According to HSE06 on r2SCAN geometries, an O atom (bonded to 1 In and 2 Ga; 3.20 Å from the defect) at interstitial H (charge -1; as a hydroxyl; nearest metals Ga at 2.6 Å, Ga at 2.7 Å, Ga at 2.8 Å, Ga at 2.9 Å and Ga at 3.0 Å) in amorphous indium-gallium oxide (1:5 In:Ga) (remark: such values missed their lab check; a learned potential made the glass; metals trap two of the electrons, and in HSE06 such forms are almost never as stable as charge +1; includes a lasting rearrangement of the glass) has a quadrupole coupling C_Q of ¹⁷O of 6.26 MHz.